Calculated properties

amorphous As22Ge15Se39Te24; r2SCAN meta-GGA (remark: a learned potential made the glass); static dielectric constant 13.0
ZnO–SnO2 glass (74 mol% ZnO, 26 mol% SnO2); r2SCAN meta-GGA (remark: a learned potential made the glass); static dielectric constant 13.9
amorphous As27Sb13Se60; r2SCAN meta-GGA (remark: a learned potential made the glass); static dielectric constant 15.2
(La2O3)0.495(Al2O3)0.153(Ta2O5)0.153(TiO2)0.198 glass; r2SCAN meta-GGA (remark: a learned potential made the glass); static dielectric constant 21.0
Si0.9Zr0.1O0.35N1.1 glass; r2SCAN meta-GGA (remark: a learned potential made the glass); static dielectric constant 9.35
amorphous Ge64Zr21Hf9Bi6 oxide; r2SCAN meta-GGA (remark: a learned potential made the glass); static dielectric constant 10.7
Ge13As16Se71 glass (at.%); r2SCAN meta-GGA (remark: a learned potential made the glass); static dielectric constant 8.45
Si72H28 glass (density 1.887 g/cm³); r2SCAN meta-GGA (remark: a learned potential made the glass); static dielectric constant 10.1
melt-quenched amorphous Al0.51B0.28Ca0.21O1.395; r2SCAN meta-GGA (remark: a learned potential made the glass); static dielectric constant 8.03
(SiO2)0.417(GeO2)0.356(Al2O3)0.172(P2O5)0.055 glass; r2SCAN meta-GGA (remark: a learned potential made the glass); static dielectric constant 5.06
amorphous Ge19S64Te17; r2SCAN meta-GGA (remark: a learned potential made the glass); static dielectric constant 8.39
Ge26Te40Se34 glass (at.%); r2SCAN meta-GGA (remark: a learned potential made the glass); static dielectric constant 13.9
(In2O3)0.29(GeO2)0.31(SnO2)0.297(WO3)0.103 glass; r2SCAN meta-GGA (remark: a learned potential made the glass); static dielectric constant 13.7
amorphous Si71Al29 oxide; r2SCAN meta-GGA (remark: a learned potential made the glass); static dielectric constant 4.61
amorphous Ge35Se38Te27; r2SCAN meta-GGA (remark: a learned potential made the glass); static dielectric constant 14.9
(ZrO2)0.621(La2O3)0.303(Al2O3)0.076 glass; r2SCAN meta-GGA (remark: a learned potential made the glass); static dielectric constant 23.5
Si0.54Ca0.2Zr0.16B0.1O1.11N0.43 glass; r2SCAN meta-GGA (remark: a learned potential made the glass); static dielectric constant 9.18
(ZrO2)0.421(HfO2)0.409(La2O3)0.17 glass; r2SCAN meta-GGA (remark: a learned potential made the glass); static dielectric constant 22.6
Y2O3–Al2O3 glass (61 mol% Y2O3, 39 mol% Al2O3); r2SCAN meta-GGA (remark: a learned potential made the glass); static dielectric constant 14.2
Al2O3–La2O3 glass (85 mol% Al2O3, 15 mol% La2O3); r2SCAN meta-GGA (remark: a learned potential made the glass); static dielectric constant 11.0
(SnO2)0.56(ZnO)0.31(MgO)0.13 glass; r2SCAN meta-GGA (remark: a learned potential made the glass); static dielectric constant 14.4
(In2O3)0.6(WO3)0.32(SnO2)0.08 glass; r2SCAN meta-GGA (remark: a learned potential made the glass); static dielectric constant 18.1
(B2O3)0.389(SiO2)0.611 glass; r2SCAN meta-GGA (remark: a learned potential made the glass); static dielectric constant 3.64
(HfO2)0.875(SiO2)0.083(Ta2O5)0.042 glass; r2SCAN meta-GGA (remark: a learned potential made the glass); static dielectric constant 18.6
amorphous Al77Hf23 oxide; r2SCAN meta-GGA (remark: a learned potential made the glass); static dielectric constant 11.8
amorphous Hf40Zr35Al25 oxide; r2SCAN meta-GGA (remark: a learned potential made the glass); static dielectric constant 17.5
amorphous Si92Ca8 oxide; r2SCAN meta-GGA (remark: a learned potential made the glass); static dielectric constant 4.73
amorphous Si94Zr6 oxide; r2SCAN meta-GGA (remark: a learned potential made the glass); static dielectric constant 4.10
Si0.76Al0.24O1.41N0.31 glass; r2SCAN meta-GGA (remark: a learned potential made the glass); static dielectric constant 5.67
amorphous Al51Sc49 oxide; r2SCAN meta-GGA (remark: a learned potential made the glass); static dielectric constant 14.6
Al2O3–La2O3 glass (83 mol% Al2O3, 17 mol% La2O3); r2SCAN meta-GGA (remark: a learned potential made the glass); static dielectric constant 12.6
Ge5Sb24S71 glass (at.%); r2SCAN meta-GGA (remark: a learned potential made the glass); static dielectric constant 14.2